formula & space group & case & experiment & functional & remark & result \\
\hline
Se1 Ta1 Te1 & - & ultrathin sheet, uniaxial strain of +2.4% in the sheet plane, transverse to the shortest primitive vector & - & r²SCAN+rVV10 & - & density of electronic states g(E) within roughly 0.2 eV on either side of the Fermi level 0.854 states/eV per atom; energy difference ΔE with respect to the unstrained lattice 5.345 meV/atom; 2D uniaxial stress σ (positive in tension) 2.027 N/m \\
Mn2PCl & P3m1 & no spin & - & DFT-PBEsol & - & density of electronic states g(E) within roughly 0.2 eV on either side of the Fermi level 0.952 states/eV per atom; Fermi velocity averaged over the Fermi surface 1.921 10⁵ m/s \\
Al1 Nb6 Pt1 & Pm-3 & - & - & DFT-PBE & doubtful & density of electronic states g(E) within roughly 0.2 eV on either side of the Fermi level 1.482 states/eV per atom \\
Ag2 Au1 Sn1 & P3m1 & - & - & DFT (LDA) & - & density of electronic states g(E) within roughly 0.2 eV on either side of the Fermi level 0.302 states/eV per atom; Fermi velocity averaged over the Fermi surface 11.13 10⁵ m/s \\
Cd2CuGeO4 & Cm & on the lattice of Mg2CuGeO4 & - & DFT (r2SCAN) & doubtful: a control may not isolate what it is meant to, or may not be quite as described & density of electronic states g(E) within roughly 0.2 eV on either side of the Fermi level 0.082 states/eV per atom \\
TaW2Mo & P2/m & -2% uniaxial strain along [010] & - & DFT-PBEsol & - & density of electronic states g(E) within roughly 0.2 eV on either side of the Fermi level 0.377 states/eV per atom; Fermi velocity averaged over the Fermi surface 7.750 10⁵ m/s; energy difference ΔE with respect to the unstrained lattice 6.851 meV/atom; stress along the uniaxial loading direction (positive for tension) -6.720 GPa \\
Au1 Cu1 Sb1 & Pmm2 & biaxially strained by -1.5% in the (001) plane & - & PBEsol+D3(BJ) & - & density of electronic states g(E) within roughly 0.2 eV on either side of the Fermi level 0.376 states/eV per atom \\
Au2 Cd1 Ge1 Pt2 & P-6m2 & at a pressure of 1.5 GPa & - & PW91 & - & density of electronic states g(E) within roughly 0.2 eV on either side of the Fermi level 0.393 states/eV per atom \\
O3 Pb1 V1 & Pm-3m & lattice parameters set to PbSbO$_3$ values & - & SCAN & - & density of electronic states g(E) within roughly 0.2 eV on either side of the Fermi level 0.438 states/eV per atom; spin polarization around the Fermi energy 100 %; largest atomic spin magnetic moment 1.210 μB \\
β-NiZn & Pm-3m & -2.4% uniaxial strain along [001] & - & DFT-PBE & - & density of electronic states g(E) within roughly 0.2 eV on either side of the Fermi level 0.556 states/eV per atom; Fermi velocity averaged over the Fermi surface 4.988 10⁵ m/s \\
Mg2Pb & Fm-3m & - & - & MS2 & - & density of electronic states g(E) within roughly 0.2 eV on either side of the Fermi level 0.095 states/eV per atom \\
Cu1 Fe1 Li2 O4 & I-4m2 & ε_[001] = -1.5%, uniaxial & - & PBE+U & - & density of electronic states g(E) within roughly 0.2 eV on either side of the Fermi level 0.179 states/eV per atom; spin polarization around the Fermi energy 56.98 %; largest atomic spin magnetic moment 3.866 μB \\
Al2 Cu1 Rh1 & P4/mmm & biaxially strained by -2% in the (001) plane & - & WC & - & density of electronic states g(E) within roughly 0.2 eV on either side of the Fermi level 0.284 states/eV per atom; Fermi velocity averaged over the Fermi surface 7.455 10⁵ m/s \\
C5 W1 Zr4 & R-3m & ε_[0001] = -1.2%, uniaxial & - & DFT-PBEsol & - & density of electronic states g(E) within roughly 0.2 eV on either side of the Fermi level 0.235 states/eV per atom; energy difference ΔE with respect to the unstrained lattice 2.279 meV/atom; stress along the uniaxial loading direction (positive for tension) -4.840 GPa \\
ordered Ga$_2$Se$_{1.5}$Te$_{1.5}$ & C2/m & - & - & rev-vdW-DF2 & - & density of electronic states g(E) within roughly 0.2 eV on either side of the Fermi level 0.321 states/eV per atom \\
Au1 Cu2 In1 & F-43m & at a pressure of 8 GPa & - & DFT-PBE & - & density of electronic states g(E) within roughly 0.2 eV on either side of the Fermi level 0.253 states/eV per atom; Fermi velocity averaged over the Fermi surface 13.09 10⁵ m/s \\
3R-niobium disulfide & R3m & - & - & DFT-PBE & - & density of electronic states g(E) within roughly 0.2 eV on either side of the Fermi level 0.870 states/eV per atom; Fermi velocity averaged over the Fermi surface 2.474 10⁵ m/s \\
triiron silicide (Fe$_3$Si) & Pm-3m & lattice parameters set to Fe$_3$Ge values & unstrained Fe3Si (DO3, Fm-3m): ordered moment 2.3 μB (for Fe, B site, neutron diffraction) & DFT (LDA) & - & density of electronic states g(E) within roughly 0.2 eV on either side of the Fermi level 1.164 states/eV per atom; Fermi velocity averaged over the Fermi surface 1.830 10⁵ m/s; spin polarization around the Fermi energy -42.74 %; largest atomic spin magnetic moment 1.895 μB \\
ordered W$_{0.5}$Mo$_{0.5}$Ge$_{0.5}$Si$_{1.5}$ & Amm2 & ε$_{biax}$ = +1% in the (100) plane, all other strains zero & - & DFT-PBEsol & doubtful & density of electronic states g(E) within roughly 0.2 eV on either side of the Fermi level 0.117 states/eV per atom \\
Ti4NbN5 & C2/m & - & - & DFT (r2SCAN) & - & density of electronic states g(E) within roughly 0.2 eV on either side of the Fermi level 0.420 states/eV per atom \\
CuPt-ordered GaAs$_{0.5}$Sb$_{0.5}$ & R3m & -1.5% [0001] uniaxial strain, lateral dimensions fixed & - & DFT-PBE & - & density of electronic states g(E) within roughly 0.2 eV on either side of the Fermi level 0.028 states/eV per atom; energy difference ΔE with respect to the unstrained lattice 2.191 meV/atom; stress along the uniaxial loading direction (positive for tension) -1.741 GPa \\
Cu4 Fe1 & R-3m & - & - & DFT (r2SCAN) & - & density of electronic states g(E) within roughly 0.2 eV on either side of the Fermi level 0.465 states/eV per atom; spin polarization around the Fermi energy -37.87 %; largest atomic spin magnetic moment 2.941 μB \\
simple cubic tin & - & at a pressure of 8 GPa & - & revPBE & - & density of electronic states g(E) within roughly 0.2 eV on either side of the Fermi level 0.482 states/eV per atom; Fermi velocity averaged over the Fermi surface 14.35 10⁵ m/s \\
Cl3 Mn2 N3 Sc2 & P-6m2 & - & - & DFT (LDA) & - & density of electronic states g(E) within roughly 0.2 eV on either side of the Fermi level 0.189 states/eV per atom; spin polarization around the Fermi energy 70.72 %; largest atomic spin magnetic moment 3.869 μB \\